Computed values

near-interface Si vacancy in SiO$_2$/Si$_{0.75}$Ge$_{0.25}$(001) with the Si$_{0.75}$Ge$_{0.25}$ strained to match Si, 8.9 Å from interface 2 on the Si$_{0.75}$Ge$_{0.25}$ side, at a site with 1 Ge and 3 Si nearest neighbours
functional: HSE06
remark: one site in one model
net magnetic moment (spin only) in charge state +1: 1 μB
shortest distance between neighbouring atoms across the vacancy, Si-Ge, charge state +1: 3.13 Å
largest atomic Hirshfeld spin population, on Si, charge state +1: 0.43 μB

Si vacancy near the SiO$_2$/Si(001) interface (model 3), Δz = 8.8 Å into Si from interface 2, site with coordination 4 (all Si)
functional: HSE06
remark: one site in one model; the defect moves or rebonds away from this site; the carrier is trapped on other atoms nearby
net magnetic moment (spin only) in charge state -2: 0.00 μB
shortest distance between Si atoms on opposite sides of the vacancy, charge state -2: 2.49 Å

In_W in free-standing monolayer 2H-WS$_2$
functional: HSE06
remark: the spin is unsure; may be a broken-symmetry spin state; such sites, shapes and spins missed their lab check
total spin magnetisation (q = +1): 0.0 μB
total spin magnetisation (q = 0): 1 μB
total spin magnetisation (q = -1): 0.0 μB

Pd on Mo's site in free-standing monolayer 2H-MoS2
functional: HSE06
remark: may be a broken-symmetry spin state; such sites, shapes and spins missed their lab check
total spin magnetisation (q = -2): 0.0 μB